α-cristobalite SiO2(101) with 4.9 single silanols per nm², reaction O-B(OEt)2* + H2O → O-B(OH)(OEt)* + EtOH (co-reactant's ligand exchange; following O-H* + B(OEt)3 → O-B(OEt)2* + EtOH; the grafted B is bonded to one O of the surface), 1.63 nm² cell | HSE06-D3(BJ)//r²SCAN+rVV10 (remark: r2SCAN+rVV10 missed its lab check on barriers) | intrinsic activation energy (adsorbed state to transition state) 0.82 eV | barrier height measured from the separated reactants 0.10 eV | E_a,rev (from adsorbed products) 0.68 eV | overall activation energy (maximum energy increase from any state to any later state, including desorption) 0.99 eV